First-principles data

According to DFT-r2SCAN, tetragonal Ni4PtCu15 (No. 123) has a calculated band gap of 0.00 eV. According to DFT-HSE06, SnGeO3 (R-3) has a calculated band gap of 2.81 eV. At the r²SCAN+rVV10 level, triclinic C12H14N4 (No. 2) shows a calculated band gap of 2.35 eV. At the r²SCAN+rVV10 level, tetragonal PbTe3 (No. 139) shows a calculated band gap of 0.00 eV. According to r²SCAN+rVV10, Cs3Rb2I5 (C2/m) has a calculated band gap of 4.41 eV. At the DFT-HSE06 level, orthorhombic CsCuThSe3 (No. 63) shows a calculated band gap of 2.54 eV. At the DFT-HSE06 level, tetragonal Rb4RhO5 (No. 79) shows a calculated band gap of 2.09 eV. According to DFT-HSE06, hexagonal ordered Cr2Sn0.5Ge0.5N (No. 187) has a calculated band gap of 0.00 eV.